According to r²SCAN, VPt on ZnO(0001) has an interfacial energy of -0.88 J/m^2.
At the r²SCAN level, Zr5Si3 on GaAs(001) shows an interfacial energy of 0.23 J/m^2.
At the r²SCAN level, Hf3Si2 on a Si(111) substrate, with In segregation shows an interfacial energy of 1.05 J/m^2.
At the r²SCAN level, PtSi on a Si(110) substrate, with W segregation shows an interfacial energy of 0.97 J/m^2.
At the r²SCAN level, CuS2 on SiGe(001) shows an interfacial energy of -0.10 J/m^2.
At the r²SCAN level, Ba on a GaSb(100) substrate shows an interfacial energy of -3.02 J/m^2.
At the r²SCAN level, Ir2P on a ZnO(000-1) substrate shows an interfacial energy of 1.14 J/m^2.
At the r²SCAN level, RuGa on a β-Ga2O3(-201) substrate shows an interfacial energy of 1.56 J/m^2.
According to r²SCAN, V3Ge on a Si(110) substrate has an interfacial energy of 0.20 J/m^2.
According to r²SCAN, Er3Si5 on a Si(111) substrate, with Sn segregation has an interfacial energy of 0.42 J/m^2.
At the r²SCAN level, TaSi2 on a Si(100) substrate, with Mo segregation shows an interfacial energy of 1.35 J/m^2.
At the r²SCAN level, ErSi on InP(110) shows an interfacial energy of -0.49 J/m^2.
At the r²SCAN level, Ti5Ge3 on an AlGaSb2(001) substrate shows an interfacial energy of 0.95 J/m^2.
At the r²SCAN level, PtAl2 on 4H-SiC(000-1) shows an interfacial energy of 2.00 J/m^2.
According to r²SCAN, AuIn2 on an AlGaN2(0001) substrate has an interfacial energy of 1.61 J/m^2.
At the r²SCAN level, VPd3 on an AlN(000-1) substrate shows an interfacial energy of 1.89 J/m^2.